## Ga dangling bond (backed by three N) with Si in place of the Ga near the interface of SiO2 on the polar faces of GaN, d = 0.6 Å into GaN, interface 1: Ga-polar GaN(0001)/SiO₂
r2SCAN results
remark: one site in one model; the same calculation in HSE06 missed its lab check
E_t − E_v (+2/+1), GaN: 1.26 eV
E_t − E_v (+1/0), GaN: 2.18 eV

## near-interface H_i at the GaN(0001)/Al₂O₃ interface, a-Al₂O₃ on Ga-face GaN(0001), interface 1, 3.7 Å into the a-Al₂O₃, 1 O neighbours for q = +1, 1 Al for q = -1
HSE06 results
remark: one site in one model; its depth differs with its charge; this method missed its lab check
E_t − E_v (+1/-1), GaN: 2.81 eV
(+1/-1) charge transition level below the CBM of GaN: 0.40 eV
E_t − E_v (+1/-1), a-Al₂O₃: 3.62 eV
E_C − E_t (+1/-1, a-Al₂O₃): 1.82 eV